Computed values

According to ωB97M-V/C-PCM//B3LYP-D4, Si–O bond cleavage in Si(OH)2F-OSi(OH)3 (a cluster model of SiO2) by F⁻ in aqueous solution (4 further explicit waters, etchant at 1 mol/L, associative path) (remark: this method missed its lab check) has a Gibbs free energy of the reactant complex relative to the separated reactants at 25 °C of -20.6 kJ/mol, a Gibbs energy of activation Δ‡G for TS1 measured from the isolated reactants (formation of the Si-F bond, 25 °C) of 8.1 kJ/mol, a G_rel of the intermediate (adduct, 25 °C, separated reactants as reference) of -19.1 kJ/mol, a G(TS2) − G(separated reactants) for the Si–O bond-breaking step at 25 °C of 39.7 kJ/mol and a free energy of the product complex with respect to the isolated reactants at 25 °C of -7.5 kJ/mol.